1. reduced-density amorphous InGaZnO₄ (ρ = 5.24 g cm⁻³), In atom (bonded to 5 O; to 6 O without the defect; 2.65 Å from the defect) at an O vacancy (charge +2; the missing O was bonded to 3 In and 1 Zn; nearest metals In at 2.4 Å, In at 2.6 Å, Zn at 2.8 Å, In at 3.2 Å and Zn at 3.3 Å): HSE06 on r2SCAN geometries (remark: such values missed their lab check, which had only other elements; a learned potential made the glass; includes a lasting rearrangement of the glass) ¹¹⁵In C_Q 350 MHz